* antifluorite dilithium sulfide, +3.6% (110) biaxial strain, out-of-plane dimension fixed: SevenNet-l3i5 (machine-learned potential) strain energy 11.08 meV per atom, average of the two in-plane principal stresses (tension taken as positive) 2.877 GPa
* TiAl<sub>2</sub>NbCo<sub>8</sub> intermetallic (R3m): MACE-MPA-0 (machine-learned potential) average volume per atom 12 Å³/atom
* CdZnO<sub>2</sub> (cadmium zinc oxide) (P3m1): PET-OMat-S+D3(BJ) (machine-learned potential) Hill-averaged shear modulus G<sub>H</sub> 24.76 GPa, polycrystalline Young's modulus (Hill) 69.08 GPa, elastic stiffness coefficient c<sub>11</sub> 137.8 GPa, elastic stiffness coefficient c<sub>12</sub> 85.59 GPa, elastic stiffness coefficient c<sub>13</sub> 91.34 GPa, elastic stiffness coefficient c<sub>33</sub> 186.9 GPa
* InGaAl2N4 (P-42m), uniaxially strained by +0.8% along [001]: PET-OMat-S (machine-learned potential) average volume per atom 12 Å³/atom